Computed values

- Al2CuSc (Cmcm): DFT-r2SCAN Cu quadrupolar coupling magnitude 15.8 MHz, highest pure quadrupole resonance frequency of copper 8.08 MHz, principal component of the electric field gradient at the aluminum site 1.26 ×10²¹ V/m², ηQ(Al) 0.40, Al quadrupolar coupling magnitude 4.46 MHz, highest pure quadrupole resonance frequency of aluminum 1.30 MHz
- Co5LaSi3 (Cmcm): DFT-r2SCAN C44 26.5 GPa, C55 100 GPa, C66 84.5 GPa
- K3LiPu2Se6 (C2/m): r2SCAN+rVV10 hole mass along the b-axis 6.1 mₑ, hole mass 4° off the a-axis 6.7 mₑ, hole effective mass at 4° from the normal to the ab plane 28 mₑ
- morinite (NaCa2Al2(PO4)2(OH)F4·2H2O): DFT-r2SCAN electron effective mass 0.53 mₑ